| compound | symmetry | case | functional | result |
|---|---|---|---|---|
| Rb2SnGeI6 | P4/mmm | - | PET-OMAD-S+D3(BJ) (machine-learned potential) | frequency of the lowest Γ-point optical mode (negative values denote imaginary frequencies) -56.12 cm-1 |
| HfTa3Si3Ge | Pm | - | MACE-MPA-0 (machine-learned potential) | bulk modulus 178 GPa |
| InAlO3 | R3m | - | WC | orientationally averaged effective hole mass (harmonic average) 4.243 m₀ |
| Sn3Si5C4Ge4 | P3m1 | at p = 2.5 GPa | PET-OMAD-S (machine-learned potential) | atomic volume 17.0 A^3/atom |
| SnGeBi4Te8 | - | sheet, +3.6% biaxial strain in its plane | DFT-PBE | theoretical bandgap 0.46 eV |
| CrRuAs2 | Pmc21 | - | MACE-MPA-0 (machine-learned potential) | ΔEf -0.21 eV atom⁻¹ |
| Al4PAs3 | Pmm2 | biaxial ε∥ = -1.6%, (001) plane | DFT-r2SCAN | average electron effective mass 0.31 m₀ |
| HfCo3C4 | P63/m | - | DFT-PBE | ΔEf 0.37 eV atom⁻¹ |